Q: What does rev-vdW-DF2 + harmonic transition-state theory give for B out-diffusion at the Pt(111) surface (2.1 at./nm² of B, subsurface-to-surface migration between the most stable sites, starting depth up to 2.15 Å) (remark: not checked against measurements)?
A: The log₁₀(k/s⁻¹) at 200 °C is 7.4, the log₁₀(k/s⁻¹) at 300 °C is 8.3 and the log₁₀(k/s⁻¹) at 400 °C is 9.0.

Q: What does HSE06 on r2SCAN geometries give for β-Ga2O3 (C2/m) with 8.33% Ta occupancy of the Ga sublattice (N_Ta = 3.2×10²¹ cm⁻³) (neutral dopant in a periodic supercell, site coordinated by 6 O, undoped r2SCAN lattice parameters, without SOC) (remark: this method missed its lab check; dopant states pin the Fermi level, so the carrier count is an estimate)?
A: The EF − EV is 5.770 eV, the optical band gap widening is 1.637 eV, the electron optical effective mass is 0.502 mₑ and the unscreened Drude plasma energy is 2.36 eV.

Q: What does transition-state theory on CCSD(T)//PBE0-D3(BJ) give for the gas-phase reaction Cd(OiPr)2 → Cd(OH)(OiPr) + propene (remark: not checked against measurements)?
A: The log10 k∞ (s⁻¹) at 200 °C is -13.8, the log10 k∞ (s⁻¹) at 300 °C is -8.9 and the log10 k∞ (s⁻¹) at 400 °C is -5.4.

Q: What does r2SCAN give for cubic zinc-blende Al0.75Sc0.25N with Ge substituted on 6.25% of the cation sites and 2.08% of the cation sites left vacant for charge compensation (no applied stress, one SQS realization with cell contents Al32Sc12Ge3N48) (remark: not checked against measurements)?
A: The unit-cell dimension a is 4.506 angstrom.

Task: estimate the TASK result for an O vacancy near the interface of SiO2 on the polar faces of GaN (1.4 Å into the amorphous SiO2 from interface 2, the N face, (000-1), of GaN against SiO2, at a site bonded to 2 Si) (remark: one site in one model; a metastable level in HSE06; the same calculation in HSE06 missed its lab check).
Answer: Fermi level position above the GaN VBM where the stable charge state changes between +1 and 0 0.87 eV

Q: What does LAK with a full core hole on r2SCAN geometries give for a hydroxyl's O at interstitial H (charge +1) in a-InGaZnO4 obtained at a quenching rate of 3 K ps⁻¹ (remark: such values missed their lab check; a learned potential made the glass; most sites include a lasting rearrangement of the glass)?
A: The highest O K-edge XAS centroid among 15 sites (528–548 eV window, 1 eV broadening, aligned to the experimental peak of ZnO) is 539.67 eV, the site-to-site scatter of the normalized first moment of the O K-edge absorption spectrum (1σ, 15 sites) is 0.25 eV, the ΔE_onset at the O K absorption edge (same atom, with defect minus without), mean over 15 sites is 1.88 eV, the defect-induced shift of the O K-edge XAS onset for the same atom (lowest of 15 sites) is 1.41 eV, the O K-edge XANES onset shift vs. the same atom without the defect (max of 15 sites) is 2.48 eV and the site-to-site variation in the shift of the oxygen K-edge onset (1σ, 15 sites) is 0.32 eV.

Q: What does r2SCAN+rVV10 give for a free-standing (110) slab of polar orthorhombic (Pca21) ZrO2 with 8 cation layers (polar c axis, optimized in-plane lattice constants, as-cut surface areas used, unpassivated) (remark: not checked against measurements)?
A: The bond length averaged over cation layer 1 as counted from each of the two surfaces is 2.076 angstrom, the bond length averaged over cation layer 2 as counted from each of the two surfaces is 2.145 angstrom, the bond length averaged over cation layer 3 as counted from each of the two surfaces is 2.146 angstrom and the bond length averaged over cation layer 4 as counted from each of the two surfaces is 2.150 angstrom.

Task: estimate the r2SCAN result for shear displacement of 1/3[-12-10] across the (10-10) slip plane in InAs (indium arsenide) (P6_3mc, no. 186) (slip between the closely spaced atomic planes, d = 1.24 Å).
Answer: magnitude of the slip displacement vector 4.311 angstrom

Task: estimate the rev-vdW-DF2 result for Ta(NH2)Cl2_ad + H_ad → Ta(NH2)Cl_ad + HCl_ad on TaN(10-11) (ε phase, N-terminated) (remark: this method missed its lab check; a much lower path may exist; the saddle is mainly another motion than the bond's breaking; a reactant or product has no intact minimum).
Answer: activation energy relative to the separately adsorbed reactants 3.16 eV

Q: What does scalar-relativistic r2SCAN give for an isolated neutral Si–Ga atom pair (lowest state found, E_int/Vnn, with Vnn the nuclear repulsion energy) (remark: not checked against measurements)?
A: The screening function at an interatomic distance of 1.1 Å is 0.00742, the screening function at an interatomic distance of 1.2 Å is 0.00535, the screening function at an interatomic distance of 1.3 Å is 0.00380, the screening function at an interatomic distance of 1.4 Å is 0.00261, the screening function at an interatomic distance of 1.5 Å is 0.00168 and the screening function at an interatomic distance of 1.6 Å is 0.000974.

Q: What does RPBE//rev-vdW-DF2 give for Sc(cyclo[C(CH2)CHCHCHCH]) adsorbed on Sc/Si-terminated ScSi(010) (axes c < a < b) (remark: the same calculation in rev-vdW-DF2 missed its lab check; the program warned about an electronic state)?
A: The ΔEf (vs. Sc(s), CH4(g), H2(g)) is 6.62 eV.

Task: estimate the r2SCAN+rVV10 result for an isolated Ar atom on unsupported monolayer WS2 (1H phase) with one upper-surface S vacancy (in its physisorption well on the upper side).
Answer: total m_spin 0.00 Bohr magnetons

Q: What does r2SCAN+rVV10 give for B-doped wurtzite Al0.75Sc0.25N with B on 8.33% of cation sites ((0001) film, -2% biaxial strain, one Al32Sc12B4N48 SQS, lowest-barrier unconstrained switching path found, 48 f.u.)?
A: The V/N_cation at the transition state is 21.74 Å^3, the c/a ratio at the saddle point is 1.619 and the theoretical energy gap (at the transition state) is 3.32 eV.

Q: What does optB88-vdW//rev-vdW-DF2 give for the AlHF2 adsorbate on the Al/Co-terminated CoAl(110) facet (remark: the same calculation in rev-vdW-DF2 missed its lab check on binding energies)?
A: The free energy of adsorption with harmonic vibrational contributions at 200 °C and 10 Pa is -1.32 eV, the free energy of adsorption with harmonic vibrational contributions at 300 °C and 10 Pa is -1.07 eV and the free energy of adsorption with harmonic vibrational contributions at 400 °C and 10 Pa is -0.81 eV.

Task: estimate the r2SCAN ΔSCF on r2SCAN+rVV10 geometries result for a surface W atom (bonded to 10 W, and to O and C of the adsorbate; level with the adsorbate-free surface's top heavy atom; one of 2 alike) beside reacted tricarbonyl(2,3-dimethylbutadiene)ruthenium (split into C8H10O2Ru (on W) and CO (on W)) on pristine W(110) (adsorbed at a surface density of 0.88 × 10¹⁴ per cm²) (remark: its lab check passed, but had no case like this; other products may be lower).
Answer: binding energy Eb of the tungsten 4f7/2 level with respect to the Fermi energy after calibration to one experimental line 31.54 eV, EB(W 4f7/2) − EB(substrate W 4f7/2) 0.15 eV, W 4f7/2 XPS shift due to initial-state effects, measured from the substrate's own peak 0.27 eV and final-state component of the W 4f7/2 CLS (referenced to the substrate line) -0.12 eV

Task: estimate the PBEsol result for orthorhombic Pca2_1 HfO2 with La and Ce on 12.5% and 6.25% of the cation sites and compensating V_O on 3.12% of the O sites (no applied stress, one SQS realization with cell contents Hf26La4Ce2O62) (remark: not checked against measurements; the polar phase is strongly distorted).
Answer: unit-cell dimension a 5.257 angstrom, b-axis lattice parameter 5.146 angstrom and c-axis length 5.149 angstrom

Task: estimate the transition-state theory with Eckart tunneling on CCSD(T)//ωB97X-D3(BJ) result for the gas-phase reaction H2O + SiH(NH2)3 → H2 + Si(OH)(NH2)3 (second reactant: a molecular model of a hydride on nitride; surface modeled: silicon nitride) (remark: not checked against measurements).
Answer: log10 rate constant (cm3 molecule-1 s-1, 100 °C, high-P limit) -32.1, log10 rate constant (cm3 molecule-1 s-1, 200 °C, high-P limit) -28.3, log10 rate constant (cm3 molecule-1 s-1, 300 °C, high-P limit) -25.8 and log10 rate constant (cm3 molecule-1 s-1, 400 °C, high-P limit) -24.0

Q: What does r2SCAN + SOC + a Boltzmann size-effect model give for L12 NbZn3 (Pm-3m, no. 221) (Fuchs–Sondheimer p = 0, no grain-boundary scattering, averaged over orientations) (remark: not checked against measurements; its bulk resistivity comes from a calculation that missed its lab check)?
A: The square-wire resistivity at 295 K and 5 nm linewidth is 41.0 μΩ-cm, the square-wire resistivity at 295 K and 10 nm linewidth is 26.2 μΩ-cm, the square-wire resistivity at 295 K and 20 nm linewidth is 18.7 μΩ-cm and the square-wire resistivity at 295 K and 50 nm linewidth is 14.2 μΩ-cm.

Task: estimate the ωB97X-D3(BJ) result for the activated complex through which SiH4 oxidatively adds to Ru(CH2CHCHCH2)(CO)2 in the gas phase to yield RuH(CH2CHCHCH2)(SiH3)(CO)2 (reaction step 2 of 2 on the singlet potential energy surface).
Answer: modulus of the imaginary frequency ω‡ 102 cm⁻¹ and sum of Hirshfeld charges on the atoms of the first reactant 0.04 e

Q: What does r2SCAN + T-matrix and Boltzmann transport give for a substitutional sulfur atom (S_Ge) in Ge (germanium) (neutral, defect concentration 1 × 10²⁰ cm⁻³) (remark: this method missed its lab check; rough, as its electronic state depends on the k-points; sensitive to a small gap between the defect's levels)?
A: The kL (T = 200 K) is 43.5 W/(m K), the kL (T = 400 K) is 26.2 W/(m K) and the kL (T = 600 K) is 18.9 W/(m K).

Q: What does r2SCAN ΔSCF on r2SCAN+rVV10 geometries give for a Cl atom (bonded to Ta) of intact adsorbed TaCl5 on bare (110) face of NiAl (adsorbed at a surface density of 1.08 × 10¹⁴ per cm²) (remark: not checked against measurements)?
A: The initial-state part of the Cl 2p3/2 shift (relative to Cl bonded to Ta in gaseous TaCl5, 2.27 Å from its heavy neighbour, after adding the adsorbate-free surface's work function) is -1.60 eV.

Task: estimate the RPBE//r2SCAN+rVV10 result for the etch step CCl4(g) → CCl3 (near the surface, with no covalent bond to it) + Cl (on 2 Hf), where the CCl3 is held as a cation (CCl4 breaking its C-Cl bond) on clean (001) facet of m-HfO2 (simulation cell with a 1.06 nm² cross-section parallel to the surface) (remark: not checked against measurements; the product is barely a minimum; the surface is metastable, as it has a lower form).
Answer: E(product) − E(separated reactants) 1.11 eV

Task: estimate the r2SCAN+rVV10 result for polar orthorhombic (Pca21) ZrO2 with Lu on 12.5% of the cation sites and Nb on 12.5% of the cation sites (stress-free, one quasi-random Zr24Lu4Nb4O64 cell, uniform polarization reversal with oxygen crossing the cation planes, through Pbcm) (remark: this method missed its lab check; real films switch at far lower fields).
Answer: theoretical intrinsic coercivity from the steepest slope of the polarization-reversal path, forward 13.8 MV/cm and ideal coercive field from the steepest point of the switching energy profile, backward 14.1 MV/cm

Q: What does r2SCAN with a full core hole give for an O atom (neighbours Zn at 1.79 Å (which has 3 O), In at 2.06 Å (5 O), In at 2.06 Å (5 O); 3.19 Å from the defect) at an O vacancy (charge +2; the missing O was bonded to 2 In, 1 Ga and 1 Zn; nearest metals In at 2.1 Å, In at 2.3 Å, Ga at 2.4 Å, Zn at 2.9 Å and Ga at 3.3 Å) in In-Ga-Zn oxide (amorphous, 3:1:2 metal atomic ratio) (broadening width 1 eV, energies corrected to reproduce the experimental peak in ZnO) (remark: such values missed their lab check; a learned potential made the glass; includes a lasting rearrangement of the glass)?
A: The photon energy at which the O K-edge absorption cross section first reaches 0.25 Mb is 531.64 eV, the center of gravity of the O K-edge absorption from 528 to 548 eV is 538.55 eV, the position of the 1st of 2 absorption peaks at the O K edge is 533.4 eV and the O K-edge absorption peak energy (2nd of 2 peaks) is 540.8 eV.